compound & space group & case & functional & specific surface energy [J m-2] \\
\hline
beta-TaON & P21/c & (111) surface & r2SCAN & 1.57 \\